DFT results

According to RPBE + transition-state theory with a kT/h prefactor, a normal Si-O bond in the near-interface region of SiO2 on the polar faces of 4H-SiC (1.7 Å into the amorphous SiO2 from interface 1, the Si face, (0001), of 4H-SiC against SiO2, total charge 0, reaction: among the atoms of Si-O + HF, a step that breaks F-H and forms Si-F and O-H) (remark: one path at one site in one model; a more direct path may be much lower; not checked against measurements) has a log10 of the ZPE-corrected forward rate constant in s⁻¹ at 125 °C of 2.0 and a log10 of the ZPE-corrected forward rate constant in s⁻¹ at 400 °C of 6.7. At the HSE06 + transition-state theory with a kT/h prefactor level, a Si dangling bond (backed by three Si, a centre of the Pb family) near the interface of SiO2 on a Si(001) substrate (model #2) (1.2 Å into the Si from interface 2, total charge 0, reaction: Si-H + NH3 → Si-NH2 + H2) (remark: one path at one site in one model; the bonds that change differ from those named; not checked against measurements) shows a log10 of the ZPE-corrected forward rate constant in s⁻¹ at 125 °C of -9.3 and a log10 of the ZPE-corrected forward rate constant in s⁻¹ at 400 °C of 0.0. At the HISS + transition-state theory with a kT/h prefactor level, an interfacial Ge dangling bond (Si₂Ge back-bonds) at SiO2 on unstrained Si0.5Ge0.5(001) (0.9 Å into the Si0.5Ge0.5 from interface 1, total charge 0, reaction: Ge-H + H′2 → Ge-H′ + HH′) (remark: one path at one site in one model; HSE06 and r2SCAN have different tops; the same calculation in HSE06 missed its lab check) shows a log10 of the ZPE-corrected forward rate constant in s⁻¹ at 125 °C of -25.4, a log10 of the ZPE-corrected forward rate constant in s⁻¹ at 400 °C of -9.5, a base-10 logarithm of the reverse rate constant (s⁻¹) including zero-point energy at 125 °C of -25.4 and a base-10 logarithm of the reverse rate constant (s⁻¹) including zero-point energy at 400 °C of -9.5. At the HISS + transition-state theory with a kT/h prefactor level, a Si dangling bond (Si₂Ge back-bonds) near the interface of HfO2/SiO2 with Si0.75Ge0.25(001) strained to the Si lattice (0.4 Å into the Si0.75Ge0.25 from interface 1, the upper (001) face of Si0.75Ge0.25 against SiO2, total charge 0, reaction: Si-H + H′2 → Si-H′ + HH′) (remark: one path at one site in one model; more than one step, with one saddle converged; the same calculation in HSE06 missed its lab check) shows a log10 of the ZPE-corrected forward rate constant in s⁻¹ at 125 °C of -25.2, a log10 of the ZPE-corrected forward rate constant in s⁻¹ at 400 °C of -9.4, a base-10 logarithm of the reverse rate constant (s⁻¹) including zero-point energy at 125 °C of -21.2 and a base-10 logarithm of the reverse rate constant (s⁻¹) including zero-point energy at 400 °C of -7.1. According to r2SCAN+rVV10 + transition-state theory with a kT/h prefactor, a Ge dangling bond (backed by two Ge and one Si) near the interface of SiO2 on relaxed Si0.25Ge0.75(001) (0.5 Å into the Si0.25Ge0.75 from interface 2, total charge 0, reaction: Ge• + H2O → Ge-OH + H) (remark: one path at one site in one model; the released atom ends up bonded, not free; an end point may not be fully relaxed; more than one step, with one saddle converged; not checked against measurements) has a log10 of the ZPE-corrected forward rate constant in s⁻¹ at 125 °C of -7.3 and a log10 of the ZPE-corrected forward rate constant in s⁻¹ at 400 °C of 1.2. At the r2SCAN + transition-state theory with a kT/h prefactor level, an interface-adjacent O vacancy for o-Hf0.5Zr0.5O2(100) on a-Al2O3 (0.8 Å into the orthorhombic Hf0.5Zr0.5O2 from interface 1, total charge +1, reaction: H in the O vacancy → the vacancy + H on a nearby anion) (remark: one path at one site in one model; a higher saddle may be missing; not checked against measurements) shows a log10 of the ZPE-corrected forward rate constant in s⁻¹ at 125 °C of -37.2 and a log10 of the ZPE-corrected forward rate constant in s⁻¹ at 400 °C of -16.5. At the HISS + transition-state theory with a kT/h prefactor level, an O vacancy in the near-interface region of Al-doped HfO2/SiO2 on Si(001) (0.8 Å into the amorphous SiO2 from interface 2, the first interface of SiO2 with HfO2, total charge 0, reaction: Si-Si + H2O → Si-OH + H-Si) (remark: one path at one site in one model; an end point may not be fully relaxed; may include a change elsewhere in the stack; not checked against measurements) shows a log10 of the ZPE-corrected forward rate constant in s⁻¹ at 125 °C of -8.0, a log10 of the ZPE-corrected forward rate constant in s⁻¹ at 400 °C of 0.8, a base-10 logarithm of the reverse rate constant (s⁻¹) including zero-point energy at 125 °C of -26.6 and a base-10 logarithm of the reverse rate constant (s⁻¹) including zero-point energy at 400 °C of -10.2. At the HSE06+D3(BJ) + transition-state theory with a kT/h prefactor level, an O DB with two Hf back bonds near the amorphous HfO2/monolayer MoS2 interface (1.5 Å into the amorphous HfO2 from interface 2, total charge 0, reaction: O-H + H′2 → O-H′ + HH′) (remark: one path at one site in one model; may include a change elsewhere in the stack; not checked against measurements) shows a log10 of the ZPE-corrected forward rate constant in s⁻¹ at 125 °C of -10.3, a log10 of the ZPE-corrected forward rate constant in s⁻¹ at 400 °C of -0.6, a base-10 logarithm of the reverse rate constant (s⁻¹) including zero-point energy at 125 °C of -6.7 and a base-10 logarithm of the reverse rate constant (s⁻¹) including zero-point energy at 400 °C of 1.5. According to HSE06 + transition-state theory with a kT/h prefactor, a Si dangling bond (backed by two N and one O) near the interface of SiO2 on Si3N4 (0.7 Å into the amorphous Si3N4 from interface 2, total charge +1, reaction: Si-H → bare Si + H on a nearby anion) (remark: one path at one site in one model; the reactants have a lower arrangement; not checked against measurements) has a log10 of the ZPE-corrected forward rate constant in s⁻¹ at 125 °C of -6.9 and a log10 of the ZPE-corrected forward rate constant in s⁻¹ at 400 °C of 1.4. According to r2SCAN + transition-state theory with a kT/h prefactor, an O vacancy near the interface of Al2O3 on GaN(0001) (2.9 Å into the amorphous Al2O3 from interface 2, the N face, (000-1), of GaN against Al2O3, total charge +1, reaction: H in the O vacancy → the vacancy + H on a nearby anion) (remark: one path at one site in one model; not checked against measurements) has a log10 of the ZPE-corrected forward rate constant in s⁻¹ at 125 °C of -16.0 and a log10 of the ZPE-corrected forward rate constant in s⁻¹ at 400 °C of -4.0. According to HSE06 + transition-state theory with a kT/h prefactor, a missing O atom near the interface of noncrystalline SiO2 with the β-Ga2O3(-201) surface (1.0 Å into the β-Ga2O3 from interface 1, total charge +2, reaction: H in the O vacancy + H on a nearby anion → the vacancy + H2) (remark: one path at one site in one model; not checked against measurements) has a log10 of the ZPE-corrected forward rate constant in s⁻¹ at 125 °C of -16.4 and a log10 of the ZPE-corrected forward rate constant in s⁻¹ at 400 °C of -4.2. According to r2SCAN+rVV10 + transition-state theory with a kT/h prefactor, a regular Hf-O bond near the interface of HfO2 on Si(001) (1.7 Å into the amorphous HfO2 from interface 1, the upper (001) face of Si against HfO2, total charge 0, reaction: among the atoms of Hf-O + HF, a step that breaks Si-O, O-Hf, O-H and Hf-F and forms Si-F, O-H and O-Hf) (remark: one path at one site in one model; a more direct path may be much lower; an end point may not be fully relaxed; not checked against measurements) has a log10 of the ZPE-corrected forward rate constant in s⁻¹ at 125 °C of -17.2, a log10 of the ZPE-corrected forward rate constant in s⁻¹ at 400 °C of -4.7, a base-10 logarithm of the reverse rate constant (s⁻¹) including zero-point energy at 125 °C of 2.0 and a base-10 logarithm of the reverse rate constant (s⁻¹) including zero-point energy at 400 °C of 6.7.